DFT results

Hf on Al's site in wurtzite AlN (P63mc) (in its lowest form at each charge) was studied in r2SCAN (remark: not checked against measurements), where its lowest of the three principal elastic dipole components, charge +1, Fermi level pinned to the VBM (positive = lattice dilation) equals 8.9 eV, its intermediate principal double-force moment of the defect (elastic dipole, positive = expansive), charge +1, Fermi level at the top of the valence band equals 8.9 eV and its maximum eigenvalue of the elastic dipole tensor Pij for q = +1 and EF = E_VBM (positive = expansive) equals 13.0 eV.

An F atom (bonded to Ti, and to Al of the surface) of intact adsorbed TiF4 on OH-terminated amorphous Al₂O₃ (7.2 OH nm⁻²) (at a coverage of 0.90/nm²) was studied in r2SCAN on r2SCAN+rVV10 geometries (remark: one small patch, and a learned potential made the glass; the surface is metastable, as it has a lower form; partly dissociated, with a bond stretched by over 18%; a bond of the surface opens), where its atoms-in-molecules (AIM) charge on F in the ground state equals -0.81 e, its Bader charge on core-ionised F, counting the hole's positive charge equals -0.02 e and its core-hole-induced increase in the adsorbate's Bader electron count (overestimates CT) equals 0.16.

Within rev-vdW-DF2//r2SCAN+rVV10, the reaction Zr* + SiF4(g) → [1 Si in Zr's place]* + ZrF4(g) at a top Zr atom (originally bonded to 6 O) on adsorbate-free m-ZrO₂(1̄11) (1.33 nm² supercell) (remark: not checked against measurements) is found to have a conversion reaction energy of 1.96 eV.

Within PBEsol + Landauer transport, the asymmetric 43.1° grain boundary (3 -15 5)/(13 -9 3) (Σ37) in fcc Ir (remark: the same calculation in r2SCAN missed its lab check; a form of nearly equal energy has another resistance) is found to have a resistance–area product (RA) of 0.673 fΩ m², an electron reflection coefficient R (mean), (3 1̄5 5) side incidence of 58.2 %, an electron reflection coefficient R (mean), (13 9̄ 3) side incidence of 57.7 % and a Landauer–Büttiker conductance per unit area of 0.8620 ×10¹⁵ S/m².